DFT results

At the PBEsol level, the Nb1 Sn1 Ti1 V1(110) surface [#216] (film thickness 9.1 Å) shows a magnetic moment of 0.13 Bohr magnetons per atom.
According to HSE06, Co1 Pd1 Pt4 [#123] has a magnetic moment of 0.69 Bohr magnetons per atom.